Calculations on Mg4PtF12 (P21212) with r2SCAN meta-GGA yield a shear modulus of elasticity of 35 GPa and a modulus of elasticity of 88 GPa.
With r2SCAN meta-GGA, we obtain for Ag2In8As7Te3 (Cm) a shear modulus of elasticity of 20 GPa and a modulus of elasticity of 54 GPa.
Calculations on GeO2 (Ia-3d) with r2SCAN meta-GGA yield a shear modulus of elasticity of 27 GPa and a modulus of elasticity of 73 GPa. Experimentally, GeO2 (amorphous) has a Young's modulus of 43 GPa. Experimentally, GeO2 (rutile, P42/mnm) has a shear modulus of 150.9 GPa (293 K, Hill average of single-crystal elastic constants, ultrasonic pulse).
Calculations on Ti2IrO6 (P42/mnm) with GGA-PBEsol yield a shear modulus of elasticity of 89 GPa and a modulus of elasticity of 237 GPa.
With r2SCAN+U, we obtain for Ac3FeAl2O9 (C2/m) a shear modulus of elasticity of 123 GPa and a modulus of elasticity of 305 GPa.
With r2SCAN meta-GGA, we obtain for InTaSe2 (P-6m2) a shear modulus of elasticity of 24 GPa and a modulus of elasticity of 61 GPa.
Calculations on Ca4AgZn3 (Pmm2) with r2SCAN meta-GGA yield a shear modulus of elasticity of 15 GPa and a modulus of elasticity of 39 GPa.
Calculations on CsTi2W7Si18N36 (P-6m2) with r2SCAN meta-GGA yield a shear modulus of elasticity of 43 GPa and a modulus of elasticity of 108 GPa.
Calculations on LaCo2B2 (I4/mmm) with r2SCAN meta-GGA yield a shear modulus of elasticity of 87 GPa and a modulus of elasticity of 218 GPa.
Calculations on Li2VF6 (P-1) with r2SCAN+rVV10 yield a shear modulus of elasticity of 21 GPa and a modulus of elasticity of 56 GPa.
With r2SCAN+rVV10, we obtain for In3GaO6 (Ia-3) a shear modulus of elasticity of 72 GPa and a modulus of elasticity of 191 GPa.
Calculations on platinum monogermanide (PtGe) (P63/mmc) with r2SCAN meta-GGA yield a shear modulus of elasticity of 49 GPa and a modulus of elasticity of 135 GPa.
With r2SCAN meta-GGA, we obtain for La4Ga6O15 (Ima2) a shear modulus of elasticity of 51 GPa and a modulus of elasticity of 135 GPa.
Calculations on Cu2GaBTe4 (I-42m) with r2SCAN+rVV10 yield a shear modulus of elasticity of 33 GPa and a modulus of elasticity of 85 GPa.
With r2SCAN+rVV10, we obtain for CaAu(BF4)F6 (R-3) a shear modulus of elasticity of 9 GPa and a modulus of elasticity of 23 GPa.
Calculations on RbNi12CuZn9Sb2 (P4mm) with r2SCAN meta-GGA yield a shear modulus of elasticity of 43 GPa and a modulus of elasticity of 111 GPa.